Sn5Ge8C in Cm by HSE12s → calculated gap between filled and empty levels 0.000 eV
Au5Ag4Zn(110) slab in P4/mmm, 8.1 Å thin film by r²SCAN (remark: doubtful) → density of states within about 0.2 eV of the Fermi level 0.259 states/eV per atom
AgGaTe2 in R3m, (11-20) surface, 11.1 Å film by rMS-RPBEl (remark: doubtful: it includes the strain energy of another functional's geometry) → surface energy 0.05 J/m2
Zn7S3TeSe3 in Cm by Stillinger-Weber (force field) → shear modulus (Hill average) 32.62 GPa, Young's modulus (Hill average) 86.32 GPa, highest zone-centre vibration of the computed cell 448.7 cm⁻¹, energy of mixing from Zn7S3Te4 and Zn7S3Se4 in the Imm2 structure 8.404 meV/atom, Poisson's ratio (Hill average) 0.323, longitudinal speed of sound in a polycrystal 5.072 km/s